PET-OMat-S (machine-learned potential) gives SnZn2SeS2 in C2/m a V/N of 23.5 Å3/atom.
PET-MAD-S 1.6 (machine-learned potential) predicts that Ti$_{2}$ZnN in R$\bar{3}$m, No. 166 (uniaxial [1$\bar{1}$00] strain of +2.4%) has a V/N of 13.0 Å3/atom.
OFR2 gives CaLiGa$_{3}$ in I$\bar{4}$m2, No. 119 (at the lattice parameters of CaZnGa$_{3}$) a near-Fermi-level density of states (DOS, window half-width ≈ 0.2 eV) of 0.336 states/eV per atom.
PBEsol predicts that TaRuCo$_{2}$ in P4/mmm, No. 123 (uniaxial [100] strain of -1.2%) (remark: without LO-TO splitting) has a top zone-centre optical mode of 245 cm⁻¹.
r2SCAN gives rhombohedral UCaO$_{4}$ a hole effective mass m$_{h}$* harmonically averaged over directions of 1.752 m₀.
B3PW91 predicts that ordered HfSn$_{0.5}$Ge$_{0.5}$O$_{4}$ in I$\bar{4}$m2, No. 119 has a calculated minimum vertical band gap of 5.329 eV.
HISS predicts that Nb$_{2}$Al in I4/mmm, No. 139 has a V/N of 17.3 Å3/atom.
LDA predicts that W8Re in I4/mmm has a lowest Γ-point phonon frequency excluding acoustic modes (imaginary reported as negative) of 120.0 cm⁻¹.